Simulation summary

| Crystal | Space group | Method | Result |
|---|---|---|---|
| rhombohedral Fe2H6Ir | R-3m, rhombohedral | r2SCAN meta-GGA | ρ 6.39 g cm⁻³; crystal binding energy relative to isolated atoms 3.25 eV per atom; density of states at the Fermi level 0.216 per eV per atom |
| rhombohedral Mg3O6W | R3, rhombohedral | r2SCAN+U | ρ 5.57 g cm⁻³; decomposition energy ΔEd (compound minus competing phases) 20 meV/atom |
| cubic CuMg4Pd3 | Im-3m, cubic | r2SCAN meta-GGA | ρ 6.36 g cm⁻³; decomposition energy ΔEd (compound minus competing phases) 20 meV/atom; crystal binding energy relative to isolated atoms 3.43 eV per atom; density of states at the Fermi level 0.36 per eV per atom |
| Sr2TiTaO6 | Fm-3m | r2SCAN meta-GGA | ρ 6.61 g cm⁻³; decomposition energy ΔEd (compound minus competing phases) 1 meV/atom; crystal binding energy relative to isolated atoms 6.67 eV per atom; density of states at the Fermi level 0.22 per eV per atom |